Simulation summary

Within rev-vdW-DF2, CH₃C(C)OH* on Cu(111) is found to have a q_ads (Bader) of -0.38 e, a work function change upon adsorption at one adsorbate per 0.9 nm² of -0.41 eV and a top harmonic vibrational frequency of the adsorbed species of 3448 1/cm.

Within ωB97M-V//ωB97X-D3(BJ), the gas-phase dissociation RhCp⁻ → Rh + Cp⁻ (remark: not checked against measurements; a ground state's spin is unsure; an atom's spin-orbit lowering may be too small) is found to have a ΔE of dissociation at 0 K of 2.02 eV.

Within RPBE + harmonic transition-state theory on rescaled r²SCAN geometries and vibrations, B migration by the interstitial mechanism in Ru (P63/mmc) (in the slowest direction, within the (001) plane) (remark: the same calculation in r2SCAN missed its lab check on diffusivities) is found to have a log10 of the diffusion coefficient in m²/s at 100 °C of -31.0, a log10 of the diffusion coefficient in m²/s at 400 °C of -19.6, a log10 of the diffusion coefficient in m²/s at 800 °C of -14.3, a diffusion activation energy Q (from the slope of the Arrhenius plot at 400 °C) of 1.90 eV and a log10 D_0 (D_0 in m²/s, T = 400 °C) of -5.4.

Within DFT (LDA), In-doped wurtzite Al₀.₆₇Sc₀.₃₃N with In on 2.08% of cation sites (stress-free, one quasi-random Al31Sc16InN48 cell, single domain) (remark: the same calculation in r2SCAN+rVV10 missed its lab check) is found to have a d33 piezoelectric coefficient of 32.4 pm/V, a d31 piezoelectric coefficient of -11.6 pm/V, a d15 piezoelectric coefficient of -2.7 pm/V and a piezoelectric strain coefficient d33,f of a laterally clamped film, along c of 15.00 pm/V.